First-principles data

According to HSE06@PBE, a silicon(IV) oxide(100) slab in No. 141 (film thickness 3.5 Å) has an electron affinity (EA) of 2.42 eV. When SiO2 (amorphous) is measured, the electron affinity is 0.9 eV (298 K). According to PBE, a (001) slab of reidite (zirconium(IV) silicate) in No. 88 (film thickness 10.6 Å) has an electron affinity (EA) of 3.39 eV. At the PBEsol level, the (11-20) surface of MgZn3O4 in P3m1 (4.9 Å film) shows an electron affinity (EA) of 3.94 eV. At the rev-vdW-DF2 level, a sheet of SnGeS2 in Pmc21 (4 layers) (remark: doubtful) shows an electron affinity (EA) of 4.81 eV. According to LDA, an elemental silicon-I(001) slab (8.2-Å-thick slab passivated with hydrogen) has an electron affinity (EA) of 3.90 eV. At the HSE06 level, a 2D sheet of ordered Sn0.5Ge0.5S2 shows an electron affinity (EA) of 5.23 eV. At the HSE06@PBE level, a sheet of As4S3Se3 in Cm (1 layer) shows an electron affinity (EA) of 4.18 eV. According to rev-vdW-DF2, a (111) slab of diamond (carbon) (12.3-Å-thick slab passivated with hydrogen) has an electron affinity (EA) of 1.35 eV. According to r2SCAN+rVV10, a zinc blende Si0.5Ge0.5(110) slab (9.8-Å-thick slab passivated with hydrogen) has an electron affinity (EA) of 3.38 eV. According to PBE+D3(BJ), a 2D sheet of ordered AlTe0.5Se0.5 in No. 160 (number of layers: 2) (remark: doubtful) has an electron affinity (EA) of 4.02 eV. At the PBEsol+D3(BJ)+SOC level, a sheet of 1T-SnSe2 in P-3m1 (2 layers) shows an electron affinity (EA) of 5.34 eV. Experiment gives SnSe2 (P-3m1) an electron affinity of 5.18 eV (n-type). At the PBEsol level, Te on the S site (Te_S) in a sheet of germanium(II) sulfide (1 out of 16) shows an electron affinity (EA) of 3.34 eV. According to PBE, a monoclinic aluminum orthoniobate(100) slab (film thickness 5.8 Å) has an electron affinity (EA) of 3.83 eV. At the PBE level, a Mg2PBr(11-20) slab in No. 160 (film thickness 8.5 Å) shows an electron affinity (EA) of 4.03 eV. According to SCAN, a CaBe2As2(11-20) slab in No. 164 (film thickness 11.4 Å) has an electron affinity (EA) of 2.74 eV. According to PBE+D3(BJ), the (001) surface of rock-salt ZnO in Fm-3m (8.5 Å film) has an electron affinity (EA) of 4.27 eV. When ZnO (P63mc) is measured, the electron affinity is 4.3 eV (n-type).